{"formula": "Cd2Zn3Ga3", "sg": "R32", "case": "+1% biaxial strain in the (0001) plane", "xc": "r²SCAN", "remark": "doubtful", "density of states N(E) averaged over approximately E_F ± 0.2 eV [states/eV per atom]": 0.324}
{"formula": "Sn4Ge3Si3", "sg": "Imm2", "case": "-4.5% biaxial strain in the (001) plane", "xc": "DFT-LDA", "density of states N(E) averaged over approximately E_F ± 0.2 eV [states/eV per atom]": 0.111, "strain energy [meV atom⁻¹]": 39.69, "mean in-plane stress (negative in compression) [GPa]": -5.669}